At the Tersoff (force field) level, monoclinic ordered Ge0.75Si0.25 (Cm) (+6.75% shear strain between [001] and [010]) shows an energy relative to the unstrained cell of 21.00 meV/atom and a shear stress of 4.505 GPa.
At the PBEsol level, orthorhombic ordered Ta0.5Nb0.5P (Imm2) (+1.6% biaxial strain in the (001) plane, other dimensions held) shows an energy relative to the unstrained cell of 12.30 meV/atom and a mean in-plane stress, positive in tension of 7.856 GPa.
According to rigid-ion Morse (force field), orthorhombic MgSn2O5 (Cmcm) (+2% uniaxial strain along [010]) has an energy relative to the unstrained cell of 3.187 meV/atom and a uniaxial stress, positive in tension of 3.934 GPa.
According to PET-MAD-S 1.6 (machine-learned potential), Li2GeO3 (Cmc21) (-2.4% biaxial strain in the (001) plane) has an energy relative to the unstrained cell of 6.140 meV/atom and a mean in-plane stress, positive in tension of -4.069 GPa.
According to PBEsol, rutile NiF2 (P4_2/mnm) (+1% biaxial strain in the (001) plane) (remark: doubtful) has an energy relative to the unstrained cell of 0.475 meV/atom and a mean in-plane stress, positive in tension of 1.221 GPa.
According to rigid-ion Morse (force field), orthorhombic GeSi2O6 (C222) (-0.8% uniaxial strain along [100]) has an energy relative to the unstrained cell of 0.358 meV/atom and a uniaxial stress, positive in tension of -0.969 GPa.
At the MACE-MPA-0 (machine-learned potential) level, cubic double perovskite Sr2CrReO6 (-0.5% biaxial strain in the (001) plane) shows an energy relative to the unstrained cell of 0.520 meV/atom and a mean in-plane stress, positive in tension of -1.362 GPa.
At the PET-MAD-S 1.6 (machine-learned potential) level, Ta2Nb4AsP5 (Cm) (+2% uniaxial strain along [010]) shows an energy relative to the unstrained cell of 4.284 meV/atom and a uniaxial stress, positive in tension of 4.273 GPa.
At the r2SCAN+D3(BJ) level, a free-standing 2D crystal of SnSSe (+1.5% biaxial strain in its plane) shows an energy relative to the unstrained cell of 4.668 meV/atom and a mean in-plane stress, positive in tension of 1.317 N/m.
According to PBE, rhombohedral Co3PtGeSi3 (R3) (+1.5% biaxial strain in the (11-20) plane, other dimensions held) (remark: doubtful) has an energy relative to the unstrained cell of 6.845 meV/atom.
According to PET-MAD-S 1.6+D3(BJ) (machine-learned potential), orthorhombic Pb2Cd3S4Se (Imm2) (+1.5% biaxial strain in the (001) plane) has an energy relative to the unstrained cell of 1.086 meV/atom and a mean in-plane stress, positive in tension of 0.390 GPa.
According to PET-OMat-S (machine-learned potential), Li4GeO4 (P-1) (-2% biaxial strain in the (001) plane) has an energy relative to the unstrained cell of 3.795 meV/atom and a mean in-plane stress, positive in tension of -3.087 GPa.
At the PBE level, t-LaNbO4 (+1% biaxial strain in the (001) plane) shows an energy relative to the unstrained cell of 1.941 meV/atom and a mean in-plane stress, positive in tension of 2.129 GPa.
According to PBEsol, rhombohedral Fe5Co4Ni (R-3m) (+1.5% biaxial strain in the (0001) plane) (remark: doubtful) has an energy relative to the unstrained cell of 6.547 meV/atom.
According to GFN1-xTB (tight binding), monoclinic V2TaTiC4 (P2/c) (+1.5% biaxial strain in the (100) plane, other dimensions held) (remark: doubtful: it relaxed to a cell whose proportions differ from the given one's by over 8%) has an energy relative to the unstrained cell of 8.489 meV/atom and a mean in-plane stress, positive in tension of 9.907 GPa.
At the PBEsol level, Sn3GeSi2N8 (Pm) (+2.4% biaxial strain in the (001) plane) shows an energy relative to the unstrained cell of 11.32 meV/atom and a mean in-plane stress, positive in tension of 5.694 GPa.
According to r²SCAN, trigonal In6As5N (P31m) (-2.4% biaxial strain in the (0001) plane) has an energy relative to the unstrained cell of 14.17 meV/atom and a mean in-plane stress, positive in tension of -3.646 GPa.
At the PET-MAD-S 1.6 (machine-learned potential) level, tetragonal Ga6P5As (P-4m2) (-0.5% uniaxial strain along [100]) shows an energy relative to the unstrained cell of 0.226 meV/atom and a uniaxial stress, positive in tension of -0.666 GPa.
According to PET-OMat-S+D3(BJ) (machine-learned potential), orthorhombic Ta2O5 (Cmmm) (+4.5% shear strain between [010] and [100]) has an energy relative to the unstrained cell of 1.148 meV/atom and a shear stress of 0.595 GPa.
According to PBEsol, tetragonal Ti2Ru4IrAl3 (P4mm) (-2.4% biaxial strain in the (001) plane) has an energy relative to the unstrained cell of 22.92 meV/atom and a mean in-plane stress, positive in tension of -11.23 GPa.
According to MACE-MPA-0+D3(BJ) (machine-learned potential), Al4PAs3 (Cm) (-0.75% biaxial strain in the (001) plane) has an energy relative to the unstrained cell of 0.928 meV/atom and a mean in-plane stress, positive in tension of -0.900 GPa.
According to WC, Al2SbAs (R3m) (-2.4% biaxial strain in the (0001) plane) (remark: doubtful: it includes the strain energy of another functional's geometry) has an energy relative to the unstrained cell of 0.728 meV/atom.
At the PET-OMat-S (machine-learned potential) level, trigonal Hg4S2SeTe (P3m1) (-1% biaxial strain in the (11-20) plane) shows an energy relative to the unstrained cell of 1.201 meV/atom and a mean in-plane stress, positive in tension of -0.627 GPa.
According to PET-MAD-S 1.6 (machine-learned potential), tetragonal MgAg2GeTe4 (I-4) (-1.6% biaxial strain in the (001) plane) has an energy relative to the unstrained cell of 1.952 meV/atom and a mean in-plane stress, positive in tension of -0.621 GPa.
According to SevenNet-0 (machine-learned potential), monoclinic ordered PtGe0.125Si0.875 (Pm) (-1.5% biaxial strain in the (100) plane) has an energy relative to the unstrained cell of 2.577 meV/atom and a mean in-plane stress, positive in tension of -1.707 GPa.
At the GFN1-xTB (tight binding) level, triclinic Ga8SnGeO16 (P-1) (-2% biaxial strain in the (010) plane) shows an energy relative to the unstrained cell of 5.210 meV/atom and a mean in-plane stress, positive in tension of -3.610 GPa.
According to MACE-MPA-0 (machine-learned potential), rhombohedral Eu2OTe (R-3m) (+2.4% uniaxial strain along [11-20]) has an energy relative to the unstrained cell of 1.242 meV/atom and a uniaxial stress, positive in tension of 0.629 GPa.
At the PBE level, BaCaTi2O6 (P4/mmm) (+1.6% uniaxial strain along [110], other dimensions held) shows an energy relative to the unstrained cell of 2.743 meV/atom and a uniaxial stress, positive in tension of 4.782 GPa.
According to SevenNet-l3i5 (machine-learned potential), tetragonal NbSF2 (P4/mmm) (-1.5% biaxial strain in the (001) plane) has an energy relative to the unstrained cell of 7.364 meV/atom and a mean in-plane stress, positive in tension of -4.002 GPa.
According to PET-OMAD-S (machine-learned potential), orthorhombic MoReS2Te2 (Imm2) (+1% biaxial strain in the (001) plane) has an energy relative to the unstrained cell of 1.229 meV/atom and a mean in-plane stress, positive in tension of 0.899 GPa.
At the PET-OMat-S (machine-learned potential) level, tetragonal ordered W0.75Mo0.25O3 (P4mm) (+2% biaxial strain in the (001) plane) shows an energy relative to the unstrained cell of 16.51 meV/atom and a mean in-plane stress, positive in tension of 9.371 GPa.
At the PET-OMat-S (machine-learned potential) level, tetragonal Li2BaTa2O7 (I4/mmm) (-1.5% uniaxial strain along [110]) shows an energy relative to the unstrained cell of 2.080 meV/atom and a uniaxial stress, positive in tension of -3.571 GPa.